Calculated properties

With DFT-LDA, we obtain for a neutral V_Mg center (site 2 of 3) in MgZnO₂ in P3m1 (36-atom simulation cell) (remark: doubtful: the moment doesn't fit the electron count, so bands are partly filled on this k-mesh) a net spin moment of the cell of 1.75 μB and a largest spin moment on one atom of 0.353 μB.
With GGA-PBEsol, we obtain for Ti substituting for In (site 1 of 2) in In2Ga2AlP5 in Cm (1 in 6) a net spin moment of the cell of 0.995 μB and a largest spin moment on one atom of 0.650 μB.